DFT results

* O at the grain boundary of a Σ7 (321)[-111] symmetric tilt bicrystal of fcc Cu, number of solute atoms per unit GB area = 1.05 nm⁻²: PBEsol (remark: the same calculation in r2SCAN missed its lab check) impurity segregation energy at its preferred segregation site, relative to its preferred site in bulk copper (negative if bound) -0.96 eV